Computed values

amorphous SiO$_2$ film surface with an areal OH density of 4.1/nm², reaction [CH2O3S]H* + RuO4 → [CH2O3S]ORuO2(OH)* at a full inhibitor layer of methanesulfonic acid (bound by MeSO3H + OH* → CH3SO3* + H2O; 3.4 per nm²), less one molecule per cell,, 1.45 nm² cell by ωB97M-V//r²SCAN+rVV10 (remark: not checked against measurements; an unconfirmed saddle; one patch of a glass that a learned potential made; the slab has a lower form) → transition-state energy relative to the separated reactants 0.92 eV, activation barrier relative to the adsorbed state 1.51 eV
bare Ru(0001) surface, reaction [C5H14NSi]* + AlMe3 → Me* + [C5H14NSi]AlMe2* (AlMe3 = trimethylaluminium) at a full inhibitor layer of (dimethylamino)trimethylsilane (bound by SiMe3(NMe2) → SiC5H14N* + ½ H2; 1.9 per nm²), 1.57 nm² cell by rev-vdW-DF2//r²SCAN+rVV10 (remark: not checked against measurements; an unconfirmed saddle) → transition-state energy relative to the separated reactants 0.78 eV, activation barrier relative to the adsorbed state 1.39 eV
NH$_2$/NH-terminated amorphous Si$_3$N$_4$ (4.3 NH$_2$/nm², 4.3 NH/nm²), reaction N-H* + Ru(EtCp)(dmpd) → N-Ru(EtCp)* + Hdmpd (Ru(EtCp)(dmpd) = (2,4-dimethylpentadienyl)(ethylcyclopentadienyl)ruthenium) at a full inhibitor layer of acetic acid (bound by AcOH + NH2* → C2H3O2* + NH3; 4.3 per nm²), 1.16 nm² cell by optB88-vdW//r²SCAN+rVV10 (remark: not checked against measurements; from a constrained structure, not a true saddle; its edge-sharing tetrahedra may be unusually reactive; one patch of a glass that a learned potential made; the slab has a lower form) → transition-state energy relative to the separated reactants 1.74 eV, activation barrier relative to the adsorbed state 2.94 eV, shift of the transition-state energy by the inhibitor, inhibited less uninhibited surface, each at its best site 1.68 eV
amorphous Al$_2$O$_3$ film surface with an areal OH density of 7.2/nm², reaction [C4H10N]* + MoO2Cl2 → Cl* + [C4H10N]MoO2Cl at a full inhibitor layer of butylamine (bound by BuNH2 + OH* → C4H10N* + H2O; 3.6 per nm²), 1.11 nm² cell by optB88-vdW//r²SCAN+rVV10 (remark: not checked against measurements; from a constrained structure, not a true saddle; one patch of a glass that a learned potential made; the slab has a lower form) → transition-state energy relative to the separated reactants 0.55 eV, activation barrier relative to the adsorbed state 1.53 eV
bare W(110) surface, reaction [C2H5S]* + Hf(NMe2)4 → NMe2* + [C2H5S]Hf(NMe2)3 (Hf(NMe2)4 = tetrakis(dimethylamido)hafnium) at a full inhibitor layer of ethanethiol (bound by EtSH → C2H5S* + ½ H2; 6.1 per nm²), 1.48 nm² cell by r²SCAN+rVV10 (remark: not checked against measurements; from a constrained structure, not a true saddle) → transition-state energy relative to the separated reactants 4.27 eV, activation barrier relative to the adsorbed state 4.82 eV
amorphous HfO$_2$ film surface with an areal OH density of 6.7/nm², reaction O-[C4H12NSi]* + Hf(MeCp)2Me(OMe) → O-Hf(MeCp)2(OMe)* + [C4H12NSi]Me (Hf(MeCp)2Me(OMe) = methoxo(methyl)bis(methylcyclopentadienyl)hafnium) at a full inhibitor layer of bis(dimethylamino)dimethylsilane (bound by SiMe2(NMe2)2 + H* → SiC4H12N* + C2H7N; 1.7 per nm²), 1.19 nm² cell by r²SCAN+rVV10 (remark: not checked against measurements; from a constrained structure, not a true saddle; one patch of a glass that a learned potential made; other bonds change too) → transition-state energy relative to the separated reactants 3.25 eV, activation barrier relative to the adsorbed state 3.95 eV
clean TiN(100), reaction Mo(MeCp)(CO)2(NO) → O* + C8H7MoNO2* (Mo(MeCp)(CO)2(NO) = dicarbonyl(methylcyclopentadienyl)(nitrosyl)molybdenum) at a full inhibitor layer of acetylacetone (enol) (bound by Hacac → C5H7O2* + ½ H2; 3.4 per nm²), less one molecule per cell,, 1.78 nm² cell by optB88-vdW//r²SCAN+rVV10 (remark: not checked against measurements; the top may be a constrained point on the way into the layer) → transition-state energy relative to the separated reactants 0.00 eV, shift of the transition-state energy by the inhibitor, inhibited less uninhibited surface, each at its best site 2.12 eV
amorphous Si$_4$O$_5$N$_2$ network, reaction Si-N + HF → Si-F + H-N of one molecule with one Si-N bond, at one 1.73 Å bond picked as typical, with the attacked Si bonded to 2 O and 2 N, and the leaving N to 3 Si at angles of 107° and 129° to the bond by PBE0-D3(BJ) on r²SCAN+rVV10 geometries (remark: barely checked against measurements; a learned potential made the glass; probably about 0.2 eV too low, to judge by coupled cluster on molecules; the attacked bond doesn't fully break) → transition-state energy relative to the gas-phase molecule and pristine glass 1.02 eV, reaction barrier measured from the molecule's most stable state beside the bond 1.37 eV
bare Cu(111) surface, reaction [C6H4N3]* + HfCp(NMe2)3 → NMe2* + [C6H4N3]Hf(C5H5)(NMe2)2* (HfCp(NMe2)3 = (cyclopentadienyl)tris(dimethylamido)hafnium) at a full inhibitor layer of benzotriazole (bound by benzotriazole → C6H4N3* + ½ H2; 4.7 per nm²), less one molecule per cell,, 1.48 nm² cell by optB88-vdW//r²SCAN+rVV10 (remark: not checked against measurements; a higher saddle may lie on the way; a surface atom is drawn up, over an unknown barrier; from a constrained structure, not a true saddle) → transition-state energy relative to the separated reactants 1.24 eV, activation barrier relative to the adsorbed state 2.29 eV
hydroxylated hexagonal La2O3(0001), with 10.0 OH per nm², reaction HfCl4 → HfCl3* + Cl*, 1.20 nm² cell by optB88-vdW//r²SCAN+rVV10 (remark: r2SCAN+rVV10 missed its lab check on barriers; other bonds change too; the slab has a lower form; the surface has many forms, and lower ones may exist) → transition-state energy relative to the separated reactants -2.91 eV
amorphous InGaZnO$_4$ network, reaction Zn-O + H2O → Zn-OH + H-O of one molecule with one Zn-O bond, at one 1.89 Å bond picked as typical, with the attacked Zn bonded to 4 O, and the leaving O to 2 Ga and 1 Zn at angles of 114° and 128° to the bond by PBE0-D3(BJ) on r²SCAN+rVV10 geometries (remark: barely checked against measurements; a learned potential made the glass; other bonds change too; probably about 0.2 eV too low, to judge by coupled cluster on molecules; the search is unsure in glasses with a metal; the attacked bond doesn't fully break) → transition-state energy relative to the gas-phase molecule and pristine glass 1.31 eV
bare Mo(110) surface, reaction [C5H13O2Si]* + Ru(tmm)(CO)3 → [C5H13O2Si]Ru(tmm)(CO)2* + CO (Ru(tmm)(CO)3 = tricarbonyl(trimethylenemethane)ruthenium) at a full inhibitor layer of trimethoxy(propyl)silane (bound by Si(nPr)(OMe)3 → SiC5H13O2* + CH2O* + ½ H2; 2.0 per nm²), 1.54 nm² cell by rev-vdW-DF2//r²SCAN+rVV10 (remark: not checked against measurements; from a constrained structure, not a true saddle) → transition-state energy relative to the separated reactants 1.62 eV, activation barrier relative to the adsorbed state 2.21 eV
hydroxylated monoclinic ZrO2(-111), with 4.5 bridging OH per nm², reaction O-H* + Hf(NMe2)4 → O-Hf(NMe2)3* + HNMe2 (Hf(NMe2)4 = tetrakis(dimethylamido)hafnium) at a full inhibitor layer of (dimethylamino)trimethylsilane (bound by SiMe3(NMe2) + H* → SiC3H9* + C2H7N; 3.0 per nm²), less one molecule per cell,, 1.33 nm² cell by rev-vdW-DF2//r²SCAN+rVV10 (remark: not checked against measurements) → transition-state energy relative to the separated reactants -0.03 eV, activation barrier relative to the adsorbed state 0.43 eV, shift of the transition-state energy by the inhibitor, inhibited less uninhibited surface, each at its best site 1.86 eV, reaction energy to the adsorbed products, relative to the separated reactants -0.77 eV, ΔE, separated reactants → separated products -0.95 eV
amorphous TiSi$_2$O$_6$ network, reaction Ti-O + H2O → Ti-OH + H-O of one molecule with one Ti-O bond, lowest found in a search over such bonds by rev-vdW-DF2 on r²SCAN+rVV10 geometries (remark: barely checked against measurements; a learned potential made the glass; probably about 0.2 eV too low, to judge by coupled cluster on molecules; the search is unsure in glasses with a metal) → transition-state energy relative to the gas-phase molecule and pristine glass -0.36 eV